Simulation summary

formula & symmetry & system & functional & remark & result \\
\hline
K2B2ZrO6 & R-3m & Sr substituting for K, 1 in 8 & r2SCAN+D3(BJ)-ATM & - & net magnetic moment of the simulation cell (spin only) 0.929 Bohr magnetons; maximum local spin moment 0.329 Bohr magnetons \\
Rb4HfTe4 & I-42m & S substituting for Te, 1 in 16 & LDA & doubtful: it includes the strain energy of another functional's geometry & substitution energy -1.07 eV \\